amorphous HfO2 with 6.7 OH per nm², reaction O-[C3H9Si]* + Hf(MeCp)2Me(OMe) → O-Hf(MeCp)2(OMe)* + [C3H9Si]Me (Hf(MeCp)2Me(OMe) = methoxo(methyl)bis(methylcyclopentadienyl)hafnium) at a full inhibitor layer of (dimethylamino)trimethylsilane (bound by SiMe3(NMe2) + H* → SiC3H9* + C2H7N; 2.5 per nm²), 1.19 nm² cell, gas at 10 Pa / transition-state theory on r2SCAN+rVV10 (remark: not checked against measurements; a higher saddle may lie on the way; a spectator ligand has slipped on or left its metal; an unconfirmed saddle; one patch of a glass that a learned potential made; with estimated vibrations) / log10 of the prefactor of the reaction from the adsorbed state in s⁻¹ (250 °C): 10.8 / log10 of the rate constant of the reaction from the adsorbed state in s⁻¹ (250 °C): -24.2
amorphous Al2O3 film surface with an areal OH density of 7.2/nm², reaction O-H* + Hf(NMe2)4 → O-Hf(NMe2)3* + HNMe2 (Hf(NMe2)4 = tetrakis(dimethylamido)hafnium) at a full inhibitor layer of ethanol (bound by EtOH + OH* → C2H5O* + H2O; 5.4 per nm²), less one molecule per cell,, 1.11 nm² surface unit cell, gas-phase pressure of 10 Pa / transition-state theory on r2SCAN+rVV10 (remark: not checked against measurements; from a constrained structure, not a true saddle; one patch of a glass that a learned potential made; the slab has a lower form; with estimated vibrations) / log10 of the prefactor of the reaction from the adsorbed state in s⁻¹ (250 °C): 9.9 / log10 of the rate constant of the reaction from the adsorbed state in s⁻¹ (250 °C): -4.1
clean Ru(0001), reaction [C4H9S]* + Ru(chd)(CO)3 → [C4H9S]Ru(chd)(CO)2* + CO (Ru(chd)(CO)3 = tricarbonyl(1,3-cyclohexadiene)ruthenium) at a full inhibitor layer of butanethiol (bound by BuSH → C4H9S* + ½ H2; 5.7 per nm²), 1.57 nm² surface unit cell, gas-phase pressure of 10 Pa / transition-state theory on r2SCAN+rVV10 (remark: not checked against measurements; from a constrained structure, not a true saddle; with estimated vibrations) / log10 of the prefactor of the reaction from the adsorbed state in s⁻¹ (250 °C): 10.2 / log10 of the rate constant of the reaction from the adsorbed state in s⁻¹ (250 °C): -50.9
amorphous SiO2 film surface with an areal OH density of 4.1/nm², reaction O-[C3H9Si]* + HfCl4 → O-HfCl3* + [C3H9Si]Cl at a full inhibitor layer of (dimethylamino)trimethylsilane (bound by SiMe3(NMe2) + H* → SiC3H9* + C2H7N; 2.8 per nm²), less one molecule per cell,, 1.45 nm² surface unit cell, gas-phase pressure of 10 Pa / transition-state theory on r2SCAN+rVV10 (remark: not checked against measurements; one patch of a glass that a learned potential made; the slab has a lower form; with estimated vibrations) / log10 of the prefactor of the reaction from the adsorbed state in s⁻¹ (250 °C): 13.1 / log10 of the rate constant of the reaction from the adsorbed state in s⁻¹ (250 °C): -2.3
clean Cu(111), reaction [C4H9S]* + Hf(NMe2)4 → NMe2* + [C4H9S]Hf(NMe2)3* (Hf(NMe2)4 = tetrakis(dimethylamido)hafnium) at a full inhibitor layer of diethyl sulfide (bound by Et2S → C4H9S* + ½ H2; 2.7 per nm²), 1.48 nm² surface unit cell, gas-phase pressure of 10 Pa / transition-state theory on r2SCAN+rVV10 (remark: not checked against measurements; with estimated vibrations) / log10 of the prefactor of the reaction from the adsorbed state in s⁻¹ (250 °C): 9.9 / log10 of the rate constant of the reaction from the adsorbed state in s⁻¹ (250 °C): -8.8
amorphous Si3N4, surface groups: 4.3 NH2/nm² + 4.3 NH/nm², reaction [C4H11N]* + HfCl4 → [C4H11N]·HfCl4 at a full inhibitor layer of butylamine (bound by BuNH2 → C4H11N*; 1.7 per nm²), less one molecule per cell,, 1.16 nm² surface unit cell, gas-phase pressure of 10 Pa / transition-state theory on r2SCAN+rVV10 (remark: not checked against measurements; its edge-sharing tetrahedra may be unusually reactive; one patch of a glass that a learned potential made; the reference layer relaxed to a lower form; the slab has a lower form; with estimated vibrations) / log10 of the prefactor of the reaction from the adsorbed state in s⁻¹ (250 °C): 13.1 / log10 of the rate constant of the reaction from the adsorbed state in s⁻¹ (250 °C): -9.9
clean W(110), reaction [C2H3O2]* + Hf(OtBu)4 → OtBu* + [C2H3O2]Hf(OtBu)3* (Hf(OtBu)4 = tetrakis(tert-butoxo)hafnium) at a full inhibitor layer of acetic acid (bound by AcOH → C2H3O2* + ½ H2; 7.4 per nm²), less one molecule per cell,, 1.48 nm² surface unit cell, gas-phase pressure of 10 Pa / transition-state theory on r2SCAN+rVV10 (remark: not checked against measurements; from a constrained structure, not a true saddle; with estimated vibrations) / log10 of the prefactor of the reaction from the adsorbed state in s⁻¹ (250 °C): 9.7 / log10 of the rate constant of the reaction from the adsorbed state in s⁻¹ (250 °C): -51.8
clean Mo(110), reaction AlEt3 → AlEt2* + Et* (AlEt3 = triethylaluminium), 1.12 nm² surface unit cell, gas-phase pressure of 10 Pa / transition-state theory on r2SCAN+rVV10 (remark: this method missed its lab check on sticking probabilities) / log10 of the prefactor of the reaction from the adsorbed state in s⁻¹ (250 °C): 13.0 / log10 of the rate constant of the reaction from the adsorbed state in s⁻¹ (250 °C): 11.9